Simulation summary

## KZnP, (11-20) thin film, about 8 Å thick, with sodium in place of the outermost potassium
GGA-PBEsol results
mean distance to the closest neighbouring atom: 2.523 Å
distance between the outermost atomic planes: 6.395 Å
distance from a substituted site to the nearest host atom in the film: 3.113 Å

## TiTa3NbC4 in Cm
r²SCAN results
V/N: 12 Å^3/atom

## (100)-oriented Ir2Co surface in C2/m, thickness t = 9.3 Å
LDA results
remark: doubtful: it includes the strain energy of another functional's geometry
E_surf: 3.5 J/m2

## (10-10)-oriented LiYbCu2P2 surface in P-3m1, thickness t = 13.6 Å
HSE results
vacuum work function: 5.1 eV